Calculated properties

cobalt monoboride (No. 62), +0.8% isotropic strain within the (001) plane | HISS | lowest optical phonon at the zone centre (negative if imaginary): 189.3 cm⁻¹
β-NNbO, (010) in-plane biaxial strain of +1.5%, no out-of-plane cell relaxation | r2SCAN+D3(BJ) | lowest optical phonon at the zone centre (negative if imaginary): 153.6 cm⁻¹ | mean electronic relative permittivity: 9.336 | long-wavelength refractive index (mean over directions): 3.055
As2GdLi3 (No. 164) | PET-OMat-S (machine-learned potential) | lowest optical phonon at the zone centre (negative if imaginary): 109.7 cm⁻¹
WSi3C4 (Amm2) | PBEsol | lowest optical phonon at the zone centre (negative if imaginary): 110.4 cm⁻¹
BeMg4Se5 (No. 82) | MACE-MPA-0 (machine-learned potential) | lowest optical phonon at the zone centre (negative if imaginary): 88.09 cm⁻¹
zinc diphosphide (No. 194), cell parameters taken from HgP2 | PBEsol (remark: doubtful) | lowest optical phonon at the zone centre (negative if imaginary): -38.34 cm⁻¹
Ru3TaTiW (No. 156) | PET-MAD-S 1.6 (machine-learned potential) | lowest optical phonon at the zone centre (negative if imaginary): 92.08 cm⁻¹
Hg2Y (No. 191) | PET-OMat-S (machine-learned potential) | lowest optical phonon at the zone centre (negative if imaginary): 25.77 cm⁻¹
Al5As3N2 (No. 44) | r2SCAN | lowest optical phonon at the zone centre (negative if imaginary): 94.54 cm⁻¹
Mo2RuIr5Al4 (I4/mmm), +1.6% uniaxial strain along [100], other dimensions held | PBEsol | lowest optical phonon at the zone centre (negative if imaginary): 97.85 cm⁻¹
CsLi2Sb (Fm-3m) | HSE06 | lowest optical phonon at the zone centre (negative if imaginary): 67.46 cm⁻¹
CsFr3H4Pt2 (No. 38), +3% isotropic strain within the (100) plane | PBEsol | lowest optical phonon at the zone centre (negative if imaginary): 14.19 cm⁻¹